Simulation summary

Formula, Space group, System, Method, Remark, Result
rhombohedral Cd2 Hg2 S1 Te3, R3m, -, DFT (PBEsol), -, bulk modulus 44 GPa
tetragonal La2Au3AgAl4 intermetallic, P-4m2, "neutral Au antisite on the Al site (AuAl) (site 2 of 3), 30-atom supercell, referenced to the pure elements", r2SCAN+SOC, doubtful: it includes the strain energy of another functional's geometry, formation energy 0.89 eV
tetragonal magnesium iridium aluminum boride Mg2Ir5AlB2, P4/mbm, "neutral Mg antisite on the Al site (MgAl), 40-atom supercell, referenced to the pure elements", SevenNet-l3i5 (machine-learned potential), -, formation energy 1.51 eV
Ru3B, Cmcm, "(110) surface, 5.3 Å film", HSE06 hybrid DFT, -, density of states within about 0.2 eV of the Fermi level 0.596 states/eV per atom
trigonal ordered Mg0.5Hg0.5Te, P3m1, -, HSE06 hybrid DFT, -, lattice constant a 4.612 Å; lattice constant c 7.506 Å; density 5.765 g/cm³; mean distance to the nearest neighbour 2.813 Å; shortest distance between two atoms 2.800 Å
trigonal rubidium lithium rhodium bromide Rb2LiRhBr6, P-3m1, "(10-10) slab, 12.6 Å thick", TM, doubtful: it includes the strain energy of another functional's geometry, surface energy 0.14 J/m²
monoclinic niobium oxide Nb2O3, C2/c, -, DFT (PBEsol), -, volume 11.1 Å³ per atom
tetragonal ScTiCu4Al2 intermetallic, I4_1/amd, -, DFT (PBEsol), -, density of states within about 0.4 eV of the Fermi level 0.318 states/eV per atom; shear modulus (Hill average) 61.67 GPa; Young's modulus (Hill average) 160.3 GPa; elastic constant C11 176.1 GPa; elastic constant C12 110.6 GPa; elastic constant C13 112.4 GPa
rhombohedral ordered PbSe0.4Te0.6, R-3m, "(11-20) slab, 8.9 Å thick", DFT (PBEsol), -, surface energy 0.33 J/m²
tetragonal iron cobalt nickel sulfide FeCoNi4S8, I-4m2, "neutral S monovacancy (VS) (next to 1 Fe and 3 Ni), 28-atom supercell, referenced to the pure elements", DFT-LDA, doubtful: it includes the strain energy of another functional's geometry, formation energy 3.42 eV
orthorhombic Hf3ZrAu4In2 intermetallic, Amm2, -, MACE-MPA-0 (machine-learned potential), -, volume 20.5 Å³ per atom
orthorhombic Cs1 P1 S3, Immm, "neutral S monovacancy (VS) (5-fold site), 40-atom supercell, referenced to the pure elements", DFT (PBEsol), -, formation energy 0.89 eV
Nb2Ni, I4/mcm, "Zr substituting for Nb, 1 in 16", r2SCAN+rVV10, -, density of states within about 0.4 eV of the Fermi level 0.991 states/eV per atom
monoclinic In4 K8 O15 P1 Sc4, Cm, -, r2SCAN meta-GGA, -, computed widest gap near the Fermi level 1.823 eV; computed gap between filled and empty levels 0.733 eV
hexagonal calcium palladium antimonide Ca2Pd3Sb, P6_3/mmc, -, r2SCAN meta-GGA, -, computed band gap 0.00 eV
triclinic gallium aluminum indium nitride Ga2AlIn3N6, P1, -, DFT (PBEsol), -, onset of strong absorption (10 per μm) 2.459 eV; reflectance at 589 nm 21.44 %; refractive index at 589 nm 2.662; extinction coefficient at 589 nm 0.377; refractive index at 193 nm 2.292; extinction coefficient at 193 nm 1.450
monoclinic Mo1 S7 Se1 W3, Pm, "S-site Cl (ClS) (site 6 of 7), on 1 of 28 sublattice sites", r2SCAN+rVV10, -, lattice constant a 5.512 Å; lattice constant b 3.184 Å; lattice constant c 12.55 Å; mean distance from the doped site to its 3 nearest neighbours 2.493 Å; change in volume per atom -0.446 %
PdHg, P213, "(110) surface, 11.0 Å film", r2SCAN meta-GGA, -, surface energy 0.83 J/m²
trigonal Nb2 S1 Te7 W2, P3m1, "neutral Li interstitial defect (Li_i), cell size N_atoms = 36", r2SCAN+rVV10, -, density of states within about 0.4 eV of the Fermi level 0.422 states/eV per atom
Ba2UZnO6, Fm-3m, "neutral O vacancy, 40-atom cell, from the pure elements", DFT (PBEsol), -, formation energy 4.79 eV
monoclinic ordered Sn0.6Ge0.2Si0.2, Cm, "neutral Ge antisite on the Sn site (GeSn) (site 5 of 6), 30-atom supercell, referenced to the pure elements", HSE06 hybrid DFT, doubtful: it includes the strain energy of another functional's geometry, formation energy 0.10 eV
beta-Ti3Au, -, -, DFT (PBEsol), -, density of states within about 0.4 eV of the Fermi level 1.079 states/eV per atom
monoclinic As2 Ga6 N1 P3, Pm, -, HSE06 hybrid DFT, doubtful: it includes the strain energy of another functional's geometry, formation energy -0.38 eV per atom
BaRhIrSn2, P4/nmm, "(100) surface, 4.6 Å film", vdW-DF-cx, -, work function 3.02 eV
monoclinic hafnium molybdenum germanide HfMo11Ge4, Cc, distant pair, MS-PBEl, -, density of states within about 0.4 eV of the Fermi level 0.468 states/eV per atom
La2Ni2Ga, P4/mbm, -, HSE06 hybrid DFT, doubtful: it includes the strain energy of another functional's geometry, formation energy -0.46 eV per atom
orthorhombic iron nitride FeN2, Pnnm, "(0 1 0) slab, 4.6 Å thick", r2SCAN meta-GGA, -, work function 4.52 eV
BaSrRh6Zn4, P6/mmm, -, DFT (PBEsol), -, volume 17.3 Å³ per atom
monoclinic Ge1 O8 Si2 Sn1, Pm, -, DFT (PBEsol), -, shear modulus (Hill average) 142.6 GPa; Young's modulus (Hill average) 358.6 GPa; Poisson's ratio (Hill average) 0.257
tetragonal TaCu5 intermetallic, P4/mmm, -, optPBE-vdW, -, density of states within about 0.2 eV of the Fermi level 0.501 states/eV per atom
hexagonal Ni3Fe intermetallic, P6_3/mmc, "(0001) slab, 6.0 Å thick", r2SCAN+rVV10, -, density of states within about 0.2 eV of the Fermi level 0.714 states/eV per atom; largest spin moment on one atom 3.247 μB
β-V2O5, P21/m, "Pb substituting for V (4-fold site), 1 in 8", HSE06+D3(BJ), doubtful: it includes the strain energy of another functional's geometry, substitution energy 7.72 eV